Simulation summary

We ran r2SCAN+rVV10 on La$_{3}$As$_{2}$Se in Immm, #71 and found that its plasma frequency is 3.63 eV, its rms Fermi velocity is 6.91 ×10⁵ m/s, its resistivity times mean free path is 26.2 ×10⁻¹⁶ Ω m², its lowest plasma frequency is 3.37 eV, its highest plasma frequency is 3.76 eV and its resistivity times mean free path along best axis is 24.8 ×10⁻¹⁶ Ω m².